Computed values

Within PBEsol, a (010)-oriented Cs₂TlAs surface [Amm2, No. 38] (11.2 Å film) is found to have an ionization energy of 1.99 eV.
Na substituting for Ba in Ba2LaRuO6 [P-1] (1 in 6) was studied in HSE06 (remark: not the ground state; doubtful), where its computed largest gap near EF equals 0.683 eV.
ZrCoGe [Pnma, No. 62] was studied in WC, where its density of states within about 0.4 eV of the Fermi energy equals 0.723 states/eV per atom.
Within PBEsol, a (010)-oriented VTaO₄ surface [P2₁/c, No. 14] (7.0 Å film) is found to have a workfunction of 5.25 eV.
Sn substituting for In in La2InBi5 [Cmmm] (1 in 4) was studied in PBEsol, where its ΔE_sub equals -0.12 eV.
Within PBEsol, a (100)-oriented MgAg₂GeSe₄ surface [I4̄, No. 82] (14.8 Å film) is found to have a mean NN distance of 2.440 Å, a separation of the film's two opposite outermost atomic planes of 14.82 Å and a minimum distance between any two atoms of 2.287 Å.
Within TM, a (010)-oriented film of silver aluminium telluride (about 9 Å thick ({110} on the underlying cubic axes), with Se for the outermost Te) is found to have an ionization energy of 5.41 eV.
a (112̄0)-oriented FrICl₂ surface [R3̄m, No. 166] (9.5 Å film) was studied in PBEsol, where its surface energy per unit area equals 0.08 J/m^2.